Computed values

Formula; Space group; System; Theory; Remark; Distance from Cr to its nearest atom (in the bulk, charge 0) [Å]; Löwdin charge of Cr (in the bulk, charge 0) [e]; Hirshfeld moment of Cr (in the bulk, charge 0) [μB]; Relaxation volume (in the bulk, charge 0) [Å³]
SiC; F-43m; Cr on Si's site at the C core of the Lomer edge dislocation, Burgers vector 1/2⟨110⟩, line along ⟨110⟩, glide plane (001), core structure: 5/7 ring, one defect per 12.3 Å of line; DFT-r2SCAN; the crystal between the cell's cores is strongly sheared; 1.95; 1.10; 1.93; 2.9